Calculated properties

With r2SCAN meta-GGA, we obtain for a neutral interstitial O atom (Oᵢ) in CsF₂ (I4/mmm) (calculated in a cell of 30 atoms) a largest shift of a host atom of 1.495 Å.
Calculations on In on the Si site (In_Si) in Zr₆FeSi₂ (P31m) (sublattice concentration 1/6) with GGA-PBEsol yield a substitution energy of 1.53 eV.
With WC, we obtain for In on the Tl site (In_Tl) in Li₅Tl₂ (R-3m) (sublattice concentration 1/8) a density of states within about 0.4 eV of the Fermi level of 0.353 states/eV per atom.
With MACE-MPA-0 (machine-learned potential), we obtain for Y on the Hf site (Y_Hf) in Hf₂CSn (R-3m) (sublattice concentration 1/14) a substitution energy of 0.80 eV.
Calculations on the (010) surface of BaCu2P4 (Fddd) (7.5 Å film) with HSE12s (remark: doubtful: it includes the strain energy of another functional's geometry) yield a surface energy of 0.74 J/m2.
Calculations on the (100) facet of AgTeI (C2/m) (10.9-Å-thick slab) with HISS+SOC yield a calculated band gap of 1.06 eV.
Calculations on Cr2Se2ClI (Pmm2) with DFT-LDA yield a largest spin moment on one atom of 3.346 μB.
Calculations on a slab cut parallel to the (010) plane of MgOsO₄ (thickness ≈ 13 Å, indexed as {110} in the underlying tetragonal cell) with GGA-PBEsol yield a work function of 5.70 eV.
Calculations on N on the S site (N_S) in Zr₂PS₂ (R-3m) (sublattice concentration 1/14) with r2SCAN+SOC yield a density of states within about 0.4 eV of the Fermi level of 0.239 states/eV per atom.
Calculations on a free-standing 2D crystal of LaFI₂ (P6₃/mmc) (layer count 2) with rVV10 yield an electron affinity of 3.93 eV.
Calculations on FeCo₁₁Ni₃Cu₃ (Cm) (near pair) with EAM (force field) yield an interaction energy of the pair (negative for attraction) of 0.007 eV.
With PET-OMat-S (machine-learned potential), we obtain for MgScCuZn (F-43m) a bulk modulus of 73 GPa.